DFT results

1. α-cristobalite SiO$_2$ (101) with silanol number α$_{OH}$ = 4.9 nm⁻² (single silanols), C atom (in C9H17HfN2O3; bonded to H, O and 2 C; one of 2 alike) of the adsorbed product of the step O-Hf(C5H5)(NMe2)2* + O3 → O-Hf(NMe2)2(C5H5O3)* (earlier: HfCp(NMe2)3 binds at O-H and loses NMe2 as HNMe2), coverage = 0.61/nm2: r2SCAN on r2SCAN+rVV10 geometries (remark: the product may have lower forms) Bader charge of C (ground state) 0.43 e, Bader charge of C (with the core hole, counting its charge) -0.55 e, adsorbate's gain of Bader electrons with the core hole (which overstates the charge transfer) 0.09, range of the initial-state C 1s shifts over the like atoms (highest less lowest) 0.13 eV
2. gas-phase electron-impact dissociative ionization CoI$_2$ + e⁻ → I⁺ + CoI + 2e⁻: CCSD(T)//ωB97X-D3(BJ) (remark: not checked against measurements; includes a large, rough spin-orbit shift) thermochemical threshold energy at 0 K 13.25 eV
3. gaseous SiF(NH2)3, name: triaminofluorosilane: ωB97X-D3(BJ) zero-point energy 2.260 eV
4. Mg$_2$Ir$_5$B$_2$As (space group P4/mbm), at the r2SCAN equilibrium geometry: r²SCAN ballistic conductance per area (across the (001) plane) 0.656 ×10¹⁵ S/m², ballistic conductance per area (across the (100) plane) 0.293 ×10¹⁵ S/m², ballistic conductance per area (across the (110) plane) 0.291 ×10¹⁵ S/m², ballistic conductance per area (across the (101) plane) 0.630 ×10¹⁵ S/m², ballistic conductance per area (across the (111) plane) 0.609 ×10¹⁵ S/m²
5. Si dangling bond (Ge, O, Si back bonds) near the interface in HfO$_2$/SiO$_2$/Si$_{0.75}$Ge$_{0.25}$(001) strained to match Si, 0.6 Å into the Si0.75Ge0.25 from interface 1, the upper (001) face of Si0.75Ge0.25 against SiO2, total charge -1, reaction: Si-H + H in a bond of the channel → bare Si + H2: r2SCAN + harmonic transition-state theory (remark: one path at one site in one model; the bonds that change differ from those named; an end point may not be fully relaxed; more than one step, with one saddle converged; only H's modes are counted, with one too many at the saddle; no tunnelling; the same calculation in HSE06 missed its lab check) kinetic isotope effect on the forward rate, hydrogen over deuterium (at 125 °C) 1.3, kinetic isotope effect on the forward rate, hydrogen over deuterium (at 400 °C) 1.1
6. ZrNi$_2$Al$_5$ (space group I4/mmm): r2SCAN+SOC (remark: not checked against measurements) squared Drude plasma energy (along a) 22.2 eV², squared Drude plasma energy (along c) 8.01 eV²
7. MgO, nitrogen replacing oxygen, charge 0, spin 1/2, about D3d symmetry, nucleus: N with 6 Mg at 2.13 to 2.14 Å, part of the defect and with the most spin: PBEsol on HSE06 geometries isotropic ¹⁴N hyperfine coupling a 11.5 MHz, axial ¹⁴N hyperfine coupling b (A∥ = a + 2b) 31.4 MHz, quadrupole coupling eQVzz/h of ¹⁴N 6.06 MHz, net spin on the atom (in its Voronoi cell) 0.695 electrons
8. gaseous AlH(NMe3), name: hydrido(trimethylamine)aluminium: B2GP-PLYP-D3(BJ)//ωB97X-D3(BJ) (remark: not checked against measurements; more diffuse functions might bind the anion more; the ion is at best metastable; a dipole-bound anion wouldn't show in this basis) adiabatic electron affinity (the anion is in loosely held pieces) -0.48 eV
9. gaseous Sr(OH), name: hydroxostrontium: r2SCAN-D4//ωB97X-D3(BJ) (remark: not checked against measurements) vertical ionization energy 5.09 eV, adiabatic ionization energy 5.01 eV, vertical electron affinity 0.64 eV, adiabatic electron affinity 0.65 eV, anion vertical detachment energy 0.68 eV
10. H$_3$PO$_4$-induced splitting of Si(OH)$_2$F-OSiH$_3$ (SiO$_2$ model cluster) at its Si–O bond with H$_3$O⁺ as co-reactant under aqueous conditions, 1 M pre-complexed etchant, +3 explicit H2O, associative route: LC-ωPBE-D3(BJ)/SMD//B3LYP-D4 (remark: this method missed its lab check; in ωB97M-V/SMD it lies below a neighboring minimum, so is no barrier from that side) Gibbs energy of the second transition state relative to the separated reactants (2 H transfers, 25 °C) 51.1 kJ/mol, Gibbs energy of the third transition state relative to the separated reactants (Si-O breaks, 25 °C) 59.4 kJ/mol
11. gas-phase dissociative ionization e⁻ + MoMeCl → MoCl + CH3⁺ + 2 e⁻: r2SCAN-D4//ωB97X-D3(BJ) (remark: not checked against measurements) thermochemical threshold energy at 0 K 12.38 eV
12. amorphous Ga-Zn oxide (Ga:Zn = 1:2), Zn atom (bonded to 4 O; 3.47 Å from the defect) at interstitial H (charge +1; as a hydroxyl; nearest metals Zn at 2.5 Å, Zn at 2.5 Å, Zn at 2.7 Å, Zn at 2.9 Å and Zn at 3.2 Å): r²SCAN (remark: such values missed their lab check; a learned potential made the glass; includes a lasting rearrangement of the glass; the sign means little, as η is near 1) quadrupole coupling C_Q of ⁶⁷Zn -15.1 MHz, field-gradient asymmetry η 0.91
13. CH$_4$* → CH$_3$* + H* on the Si-terminated (10$\bar{1}$1) surface of hexagonal MoSi$_2$: harmonic transition-state theory on r2SCAN+rVV10//rev-vdW-DF2 (remark: the same calculation in rev-vdW-DF2 missed its lab check on barriers) log10 of the forward rate constant in s⁻¹ (200 °C) -4.4, log10 of the forward rate constant in s⁻¹ (300 °C) -1.9, log10 of the forward rate constant in s⁻¹ (400 °C) -0.2, log10 of the backward rate constant in s⁻¹ (300 °C, per site at unit coverages) -4.3, log10 of the reaction probability per collision from the gas (300 °C) -13.2
14. AsH3 adsorbed on Ru(0001), with a full layer of H in fcc hollows, coverage 0.99 per nm², intact: r2SCAN+rVV10 deformation energy of the surface 0.33 eV, deformation energy of the adsorbate 0.11 eV, interaction energy of the deformed adsorbate and surface -0.71 eV, nonlocal dispersion term of the adsorption energy -0.27 eV, zero-point energy change on adsorption 0.07 eV, highest harmonic wavenumber of the adsorbate 2227 cm-1
15. isolated neutral B–Fe diatomic system, pair energy minus the sum of the isolated-atom energies, lowest state found: scalar-relativistic MP2 (remark: not checked against measurements) interaction energy (0.8 Å apart) 46.90 eV, interaction energy (0.9 Å apart) 25.17 eV, interaction energy (1.2 Å apart) 2.957 eV, interaction energy (1.5 Å apart) -0.081 eV
16. wurtzite Al0.75Sc0.25N with Zn on 2.08% of the cation sites and Si on 2.08% of the cation sites, stress-free, one quasi-random Al34Sc12SiZnN48 cell: PBEsol (remark: not checked against measurements) lattice constant a 3.222 Å, lattice constant c 5.006 Å